r2SCAN+rVV10 gives orthorhombic YBi₃ (Pmm2) a Fermi-level density of states g(EF) in the presence of SOC of 0.14 per eV per atom.

r2SCAN meta-GGA gives monoclinic MnAuSe₄ (P2/m) a Fermi-level density of states g(EF) in the presence of SOC of 0.23 per eV per atom.